Simulation summary

According to WC, neutral oxygen in an interstitial position in monoclinic Al$_{3}$Ga$_{2}$InN$_{6}$ [Cm, no. 8] (36-atom cell, from the pure elements) (remark: doubtful: it includes the strain energy of another functional's geometry) has a defect formation enthalpy ΔH$_{f}$ of 1.20 eV.

At the DFT-LDA level, ZrCl4 [P2/c] shows a calculated electronic band gap of 3.45 eV.

According to HSE03, the (001) surface of cubic AsIn [Pa$\bar{3}$, no. 205] (11.3 Å film) has an ionization potential of 5.01 eV. Experiment gives AsIn (F-43m) an ionisation energy of 5.31 eV (photothreshold).

According to DFT (PBEsol), the (010) surface of orthorhombic GeSc$_{2}$Se$_{2}$Te$_{2}$ [Imm2, no. 44] (8.6 Å film) has a mean nearest-neighbour (NN) spacing of 2.658 Å, a film thickness t from the outermost nuclear positions of 6.252 Å and a min. internuclear distance of 2.580 Å.

At the optB88-vdW level, a two-dimensional structure of 1T-Se$_{2}$Ti (1 layer) (remark: doubtful) shows an E$_{vac}$ − E$_{F}$ of 5.57 eV.

According to HSE06@PBE, NaO3Br (001) [P2_13] (13.3 Å thick) has an ionization potential of 7.91 eV.

According to PBE+D3(BJ), orthorhombic Cd$_{3}$Se$_{2}$Te$_{2}$Zn [Cmm2, no. 35] (remark: doubtful: it includes the strain energy of another functional's geometry) has a mixing enthalpy with respect to P$\bar{4}$3m Cd$_{3}$ZnTe$_{4}$ and P$\bar{4}$3m Cd$_{3}$ZnSe$_{4}$ of 14.55 meV atom⁻¹.

At the r²SCAN+D3(BJ) level, I substituting for S in AlPS4 [I222] (6.25% I) (remark: doubtful) shows a cell spin magnetic moment of 0.333 Bohr magnetons and a maximum site-projected spin moment of 0.085 Bohr magnetons.

According to r2SCAN meta-GGA, a substitutional mercury impurity at the aluminum site (site 2 of 5) in trigonal Al$_{5}$GaN$_{5}$P [P3m1, no. 156] (1 in 15) (remark: doubtful: it includes the strain energy of another functional's geometry) has a substitutional energy of 4.60 eV.

At the DFT (PBEsol) level, the (010) surface of Al3P2As [Imm2] (17.6 Å film) shows an ionization potential of 5.51 eV.

At the DFT (PBEsol) level, orthorhombic BaO$_{2}$S$_{2}$SrZn$_{2}$ [Amm2, no. 38] shows a m$_{e}$* of 0.42 mₑ.

According to RPBE, the (010) surface of orthorhombic BiGaNi$_{2}$ [Pmc2$_{1}$, no. 26] (18.0 Å film) has an E$_{vac}$ − E$_{F}$ of 3.85 eV.

At the DFT (PBE) level, a neutral silver self-interstitial in orthorhombic Ag$_{3}$In [Cmmm, no. 65] (under +0.5% of biaxial strain in the (110) plane, 32-atom cell, In-rich) (remark: doubtful: it includes the strain energy of another functional's geometry) shows a defect formation enthalpy ΔH$_{f}$ of 3.20 eV.

At the PET-MAD-S 1.6 (machine-learned potential) level, orthorhombic CsTe$_{3}$YZn [Cmcm, no. 63] shows a Voigt–Reuss–Hill shear modulus of 13.36 GPa, a Young's modulus E in the Hill approximation of 32.98 GPa, a Poisson's ratio (Hill) of 0.234, a longitudinal sound speed in the polycrystalline material of 2.755 km s⁻¹, a S-wave velocity of the polycrystalline material of 1.624 km s⁻¹ and a Θ$_{D}$ (elastic) of 161.4 K.

At the DFT (PBE) level, the (110) surface of rock-salt PbTe [Fm-3m] (13.7 Å film) (remark: doubtful: it includes the strain energy of another functional's geometry) shows a surface energy σ of 0.30 J m⁻².

According to PBE+D3(BJ), ZrSSe [R3m] has an a of 3.595 Å, a c lattice constant of 18.43 Å, a theoretical density of 4.885 g/cm³, a mean nearest-neighbour (NN) spacing of 2.613 Å and a mean layer spacing of 6.143 Å.